Calculated properties

We ran a mean-field microkinetic model on r2SCAN+rVV10//rev-vdW-DF2 (worse than guessing on published processes) on thermal ALD NiAl on an Al-terminated NiAl (100) substrate, with a Ni(CH2CHCH2)Cp dose followed in turn by AlI3 and H2 doses (doses: 10 Pa for 2 s then 100 Pa for 10 s then 100 Pa for 10 s, with 5 s purges) (remark: this model missed its lab check; growth from the precursor alone may be false; the precursor already loosens a ligand as it lands; the model has no sink for the precursor's carbon, so any that stays limits growth; self-limited growth, off the film's composition, with solid C favoured) and found that its net growth per cycle (GPC) of Al at 400 °C is 0.11 atoms/nm² and its net growth per cycle (GPC) of Ni at 400 °C is 0.30 atoms/nm².